Q: What does PET-OMAD-S (machine-learned potential) give for NbPtAl2 [P4/mmm]?
A: The elastic stiffness c44 is 98.60 GPa, the Voigt-Reuss-Hill Poisson ratio ν_VRH is 0.357, the polycrystalline P-wave velocity is 4.963 km/s, the speed of sound (shear waves, polycrystal) is 2.342 km/s and the Debye temperature from elastic wave velocities is 316.1 K.